| compound | space group | method | colour CIELAB (L*) | colour CIELAB (a*) | colour CIELAB (b*) | colour CIELAB (C*) |
|---|---|---|---|---|---|---|
| ZrIr5 | Cmmm | r2SCAN | 84 | 1 | 3 | 3 |
| La2NiPN | P2_1/m | r2SCAN | 68 | -1 | 3 | 3 |
| MgNi5Ga4 | P4/mmm | r2SCAN | 72 | -6 | 2 | 6 |
| IrGa2Al6 | P-62m | r2SCAN | 85 | 0.00 | -1 | 1 |
| Sr3Ca12Zn | P4/mmm | r2SCAN | 89 | -4 | 14 | 15 |
| Sr2RuPtIn4 | Amm2 | r2SCAN | 76 | 2 | 2 | 3 |
| Sc2CoAg | P4/mmm | r2SCAN | 72 | 3 | 1 | 3 |
| Sr3Ga4Sn4 | Immm | r2SCAN | 77 | -1 | -3 | 3 |
| rock-salt ytterbium phosphide | - | r2SCAN | 60 | 2 | 1 | 2 |
| CaNiGa3 | Cmcm | r2SCAN | 79 | 2 | 5 | 6 |
| L10 PdPt | - | r2SCAN | 90 | 1 | 4 | 4 |
| TiPd6Zn5 | P2/m | r2SCAN | 81 | 1 | 2 | 2 |
| CaPtCu | Imma | r2SCAN | 79 | 3 | 1 | 3 |
| Ag2ZrSn | P4/mmm | r2SCAN | 72 | 0.00 | -1 | 1 |
| Ba3Au4Zn7 | C2/m | r2SCAN | 82 | 1 | 2 | 3 |
| HfTaCo | Ima2 | r2SCAN | 81 | 1 | 4 | 4 |